Na2TlScBr6 (#146) / r²SCAN+rVV10 / basal-plane hole effective mass: 2.6 m_e / hole mass parallel to the c-axis: 6.2 m_e
CsV2O4(IO3)3 (#46) / r²SCAN / ⟨V_Bader⟩(Cs): 35.9 Å^3 / ⟨V_Bader⟩(V): 6.5 Å^3 / ⟨V_Bader⟩(I): 15.3 Å^3 / ⟨V_Bader⟩(O): 15.2 Å^3